Computed values

## InGa3Al2P6 (Pm), +1% uniaxial strain along [010]
HSE06@PBE results
calculated band gap: 2.2 eV